First-principles data

At the r²SCAN level, Sr2Ag3GaGe4 [P-4m2] shows a volume of 21.5 Å³ per atom. According to r²SCAN, W3Ir5 [Cmmm] has a volume of 14.7 Å³ per atom. According to r²SCAN, orthorhombic Y6Cu2Al [Immm] has a CIELAB lightness of 78, a CIE a* of 3, a CIELAB b* of 4 and a CIE 1976 a,b chroma of 5. At the r2SCAN+rVV10 shifted to the HSE06 gap level, triclinic C10H8N2O7P2Sn3 [P-1] shows a lowest photon energy with direct absorption coefficient α_dir ≥ 1 μm⁻¹ of 2.86 eV, a calculated energy difference ΔE (absorption onset minus band gap) of 0.17 eV, a lowest photon energy with direct absorption coefficient α_dir ≥ 10 μm⁻¹ of 3.63 eV, a direct contribution to the absorption coefficient at 589 nm of 0.00 per μm and an ideal solar conversion efficiency of a 0.5 micron thick PV cell without phonon-assisted absorption of 5.3 %.